crystal	case	method	remark	²⁷Al principal hyperfine constant A_ii (smallest in magnitude) [MHz]	intermediate-magnitude principal value of the ²⁷Al hyperfine tensor [MHz]	principal ²⁷Al hyperfine coupling of largest magnitude [MHz]
α-aluminum(III) oxide	La_Al center, charge +1, spin 1/2, about C1 symmetry, nucleus: Al with 6 O at 1.78 to 2.22 Å, 2.22 Å from the atom with the most spin	HSE06	the isotropic part lacks core polarization	-20.0	-20.8	-21.5